First-principles data

At the r2SCAN meta-GGA level, Cd on Zr's site in HfZrO4 [P-1] (an ordered alloy) shows a nearest-neighbour Cd–O distance, charge state -1 of 2.16 angstrom and an off-center distance of the Cd dopant, charge state -1 of 0.08 angstrom.